Simulation summary

| crystal | space group | case | method | remark | result |
|---|---|---|---|---|---|
| Ni2InBi | P-6m2, no. 187 | - | HISS | - | density of states within about 0.4 eV of the Fermi energy 0.349 states/eV per atom |
| Cu3AlTe4 | I-42m, no. 121 | neutral point defect V(Cu) (site 1 of 2), 32-atom cell | r2SCAN meta-GGA | - | density of states within about 0.4 eV of the Fermi energy 0.600 states/eV per atom |
| Mn4FeGe3 | P-31m, no. 162 | - | AM05 | - | density of states within about 0.4 eV of the Fermi energy 0.687 states/eV per atom; spin polarization near the Fermi level -37.27 %; maximum local spin moment 3.086 μB |
| AuBi2As | R3m, no. 160 | - | HISS | - | density of states within about 0.4 eV of the Fermi energy 0.359 states/eV per atom |
| Mg3HfZr12 | P4/mmm | Cu substituting for Mg (site 1 of 2), 1 in 6 | r2SCAN meta-GGA | - | density of states within about 0.4 eV of the Fermi energy 1.061 states/eV per atom |
| BaNbP2O8 | C2/m, no. 12 | - | DFT (PBEsol) | doubtful: the average over energy may be far from the value at the Fermi level itself, and can even change the other way | density of states within about 0.4 eV of the Fermi energy 0.515 states/eV per atom |
| Ti5Si3 | I4/mcm, no. 140 | - | HSE12s | - | density of states within about 0.4 eV of the Fermi energy 0.804 states/eV per atom |
| LaRuSi2 | P2_1/m, no. 11 | point defect Au(Ru), 1 in 8 | HSE06 hybrid DFT | - | density of states within about 0.4 eV of the Fermi energy 0.280 states/eV per atom |